First-principles data

ordered WTe1.5S0.5, two-dimensional crystal
functional: PBE
remark: doubtful: it includes the strain energy of another functional's geometry
energy of mixing from WTe2 and WS2 as such sheets: 12.41 meV/atom

W3Te2S4, two-dimensional crystal
functional: r2SCAN
remark: doubtful: the cell and its end members may not have kept one structure
energy of mixing from WTe2 and WS2 as such sheets: 10.23 meV/atom